Computed values

reaction AlH2(iPr-amd)* → AlH(iPr-amd)* + H* on Al-terminated Ni2Al3(10-11), iPr-amd: N,N'-diisopropylacetamidinate
functional: RPBE//rev-vdW-DF2
remark: the top lies below the separated reactants or products
reaction barrier measured from the adsorbed reactant: -0.53 eV
transition-state energy relative to the gas-phase reactant: -0.73 eV

the reaction CCHCHCHCHC* → CCHCHCHCC* + H* on Ir(111) precovered with 3.9 N per nm², 1.03 nm² cell
functional: rev-vdW-DF2
remark: this method missed its lab check on clean surfaces' barriers; the layer rearranges into a higher form than its reference, and a lower one may exist
reaction barrier measured from the adsorbed reactant: 1.63 eV

reaction Al(N(CH3)2)(MeCp)* → Al(N(CH3)2)* + (MeCp)* on Al-terminated D023-ZrAl3(110)
functional: rev-vdW-DF2
remark: this method missed its lab check
reaction barrier measured from the adsorbed reactant: 0.61 eV

reaction CoCp(CO)2* → CoCp(CO)* + CO* on Si-terminated CoSi2(111) precovered with 3.4 (Cp) per nm², 1.49 nm² cell
functional: rev-vdW-DF2
remark: this method missed its lab check on clean surfaces' barriers; the barrier may be far too high, as the path may not begin at the reactant's lowest pose; the layer rearranges into a higher form than its reference, and a lower one may exist; the search may have missed a lower arrangement of the layer
reaction barrier measured from the adsorbed reactant: 1.33 eV
transition-state energy relative to the gas-phase reactant: 0.69 eV